Simulation summary

* Mg3ZnSiGeO8 (P3m1): rigid-ion Morse (force field) transverse elastic wave velocity in the polycrystal 2.759 km s⁻¹, elastic-constant Debye temperature T<sub>D</sub> 416.4 K
* CsK3Ag2Bi2 (Pm): PBE transverse elastic wave velocity in the polycrystal 1.141 km s⁻¹, elastic-constant Debye temperature T<sub>D</sub> 111.5 K
* In4Si3GeO14 (R-3m): PBE transverse elastic wave velocity in the polycrystal 3.709 km s⁻¹, elastic-constant Debye temperature T<sub>D</sub> 571.3 K
* ordered In<sub>0.2</sub>Al<sub>0.8</sub>P<sub>0.6</sub>As<sub>0.4</sub> (R3m, #160): PBE transverse elastic wave velocity in the polycrystal 3.455 km s⁻¹, elastic-constant Debye temperature T<sub>D</sub> 402.3 K
* ordered Hf<sub>0.25</sub>Zr<sub>0.75</sub>N (Pm-3m, #221): PET-OMat-S (machine-learned potential) transverse elastic wave velocity in the polycrystal 3.862 km s⁻¹, elastic-constant Debye temperature T<sub>D</sub> 558.8 K
* Co<sub>6</sub>Fe<sub>4</sub>Mn<sub>5</sub>Ni (Fmmm, #69): PET-OMat-S (machine-learned potential) transverse elastic wave velocity in the polycrystal 3.463 km s⁻¹, elastic-constant Debye temperature T<sub>D</sub> 512.4 K
* ordered AlP<sub>0.25</sub>As<sub>0.75</sub> (Amm2, #38): SevenNet-l3i5 (machine-learned potential) transverse elastic wave velocity in the polycrystal 3.141 km s⁻¹, elastic-constant Debye temperature T<sub>D</sub> 368.9 K
* AgFe<sub>3</sub>Ni<sub>2</sub>Pt<sub>6</sub> (C2/m, #12): EAM (force field) transverse elastic wave velocity in the polycrystal 1.918 km s⁻¹, elastic-constant Debye temperature T<sub>D</sub> 272.1 K
* ordered Si<sub>0.625</sub>Ge<sub>0.375</sub> (P-43m, #215): GFN1-xTB (tight binding) transverse elastic wave velocity in the polycrystal 3.559 km s⁻¹, elastic-constant Debye temperature T<sub>D</sub> 416.0 K
* ordered CdBiS<sub>2</sub>I<sub>0.5</sub>Br<sub>0.5</sub> (Cm, #8): MACE-MPA-0 (machine-learned potential) transverse elastic wave velocity in the polycrystal 1.525 km s⁻¹, elastic-constant Debye temperature T<sub>D</sub> 167.0 K
* Hg<sub>3</sub>S<sub>2</sub>Se<sub>3</sub>TeZn<sub>3</sub> (P31m, #157): PET-OMAD-S+D3(BJ) (machine-learned potential) transverse elastic wave velocity in the polycrystal 1.651 km s⁻¹, elastic-constant Debye temperature T<sub>D</sub> 191.1 K
* Al<sub>8</sub>Co<sub>4</sub>Ni<sub>2</sub>PtRh (I4/mmm, #139): MACE-MPA-0 (machine-learned potential) transverse elastic wave velocity in the polycrystal 3.447 km s⁻¹, elastic-constant Debye temperature T<sub>D</sub> 496.8 K